With SevenNet-l3i5 (machine-learned potential), we obtain for AlBe₂GaN₆Si₂ [P1, no. 1] a Voigt–Reuss–Hill shear modulus of 135.9 GPa, a polycrystalline Young's modulus (Hill) of 334.2 GPa, a maximum zone-centre vibrational frequency of the computational cell of 846.9 cm⁻¹, an alloy formation enthalpy from the Cc parent compounds BeAlSiN₃ and BeGaSiN₃ of -0.388 meV atom⁻¹, a Poisson's ratio (Voigt–Reuss–Hill average) of 0.230 and a vL (polycrystal) of 10.13 km/s. Calculations on LaAgZn2 [Fm-3m] with LDA yield a N(E) within ~0.4 eV of EF of 0.444 states/eV per atom. Calculations on Cu₃Ni₃Ti₂ [R32, no. 155] with r²SCAN yield a N(E) within ~0.4 eV of EF of 0.442 states/eV per atom. With r²SCAN, we obtain for BeSeTe₃Zn₃ [Cm, no. 8] a formation enthalpy of -0.6 eV/atom. Calculations on the InNa₅S₄ (001) surface [P2₁/m, no. 11] (15.6 Å slab) with HSE yield a calculated minimum direct band gap of 3.216 eV. Calculations on a neutral Ge vacancy defect (site 3 of 3) in Ge₄Ir₃La₂Rh [P4̄m2, no. 115] (30-atom host supercell, chemical potentials taken from the elemental phases) with PET-OMat-S (machine-learned potential) yield a formation energy E_f of 3.2 eV. With r2SCAN+rVV10, we obtain for a neutral Ti vacancy defect in Co₂Se₃Ti [P2₁/m, no. 11] (24-atom supercell) a N(E) within ~0.4 eV of EF of 0.453 states/eV per atom, a degree of spin polarisation around EF of -37.30 %, a total spin magnetic moment of the cell of 17.83 Bohr magnetons and a largest local magnetic moment (spin contribution) of 2.108 Bohr magnetons. With GGA-PBEsol, we obtain for GePt₅ [C2/m, no. 12] a lowest zone-centre optic mode frequency (negative when imaginary) of 53.86 cm⁻¹.